Calculated properties

| Crystal | Method | Remark | G_ads (harmonic), 10 Pa, 200 °C [eV] | G_ads (harmonic), 10 Pa, 300 °C [eV] | G_ads (harmonic), 10 Pa, 400 °C [eV] |
|---|---|---|---|---|---|
| CO2 adsorbed on Mo(110) | r2SCAN+rVV10//rev-vdW-DF2 | the same calculation in rev-vdW-DF2 missed its lab check on binding energies | -0.59 | -0.34 | -0.09 |